Simulation summary

4H-SiC, nearest-neighbor F_C–Ge_Si pair, 4H structure, charge state +3, at the carbon site coordinated by 4 Si at 1.88 to 1.90 Å and the silicon site coordinated by 4 C at 1.89 to 1.90 Å | r2SCAN (remark: such values missed their lab check) | Si 2p XPS binding energy shift from the pristine host (initial-state approximation, one atom 3.8 Å away from the defect center): 1.02 eV | initial-state chemical shift of the Si 2p binding energy with respect to the defect-free host, averaged over 2 atoms located 3.9 Å from the center of the defect: 1.05 eV | C 1s XPS binding energy shift from the pristine host (initial-state approximation, one atom 3.9 Å away from the defect center): 1.22 eV | initial-state chemical shift of the C 1s binding energy with respect to the defect-free host, averaged over 2 atoms located 4.0 Å from the center of the defect: 1.40 eV